First-principles data

At the transition-state theory on optB88-vdW//r2SCAN+rVV10 (no better than guessing on published processes) level, the initial uptake of bis(ethylcyclopentadienyl)ruthenium with no inhibitor on bare Cu(100) versus methylated amorphous SiO2 (a model of SiOCH), with 2.8 Si-CH3 and 1.4 OH per nm² (precursor at 10 Pa) (remark: r2SCAN+rVV10 missed its lab check on sticking probabilities; first steps on ideal surfaces, not a film's selectivity; one patch of a glass that a learned potential made; the limits are for a further step that takes 1 s or no time; the slab may have a lower form; this approach missed its lab check on selectivity; uptake on Cu(100) may be too high; uptake on SiOCH may be too high) shows a lower estimate of log10 of the relative uptake rate, Cu(100) vs. SiOCH, at T = 150 °C of 9.6 and an upper limit of log10 of the uptake rate on Cu(100) over that on SiOCH at 150 °C of 13.3.

According to transition-state theory on rev-vdW-DF2//r2SCAN+rVV10, the reaction Ru(acac)3 → Ru(acac)2* + acac* (Ru(acac)3 = tris(acetylacetonato)ruthenium) at a full inhibitor layer of (dimethylamino)trimethylsilane (bound by SiMe3(NMe2) → SiC5H14N* + ½ H2; 1.9 per nm²) on clean Ru(0001) surface (1.57 nm² surface unit cell, gas-phase pressure of 10 Pa) (remark: not checked against measurements; from a constrained structure, not a true saddle; the final products' energy is unknown; the inhibitors move aside, over an unknown barrier; with estimated vibrations) has a log10 of the net rate per site in s⁻¹ at 150 °C, ignoring competing reactions of -46.4, a log10 of the net rate per site in s⁻¹ at 250 °C, ignoring competing reactions of -38.9 and a log10 of the net rate per site in s⁻¹ at 350 °C, ignoring competing reactions of -33.8.

At the optB88-vdW//r2SCAN+rVV10 level, the reaction [C5H4N]* + Ru(PhEt)(Et-chd) → [C5H4N]Ru(PhEt)* + Et-chd (Ru(PhEt)(Et-chd) = (1-ethyl-1,4-cyclohexadiene)(ethylbenzene)ruthenium) at a full inhibitor layer of pyridine (bound by pyridine → C5H4N* + ½ H2; 4.7 per nm²) on clean Cu(111) surface (A = 1.48 nm² per cell) (remark: not checked against measurements; a surface atom is drawn up, over an unknown barrier; from a constrained structure, not a true saddle) shows a TS energy relative to separated reactants of 2.40 eV and a surface reaction barrier starting from the adsorbed state of 3.30 eV.

At the rev-vdW-DF2//r2SCAN+rVV10 level, the reaction SiCl4 → SiCl3* + Cl* (opening one of the surface's Si-Ge bonds) on Si0.5Ge0.5(100)-(2×1), with one Cl on each dimer atom (1.22 nm² cell) (remark: r2SCAN+rVV10 missed its lab check on barriers; one random arrangement of the alloy) shows a surface reaction barrier starting from the adsorbed state of 2.82 eV and a TS energy relative to separated reactants of 2.56 eV.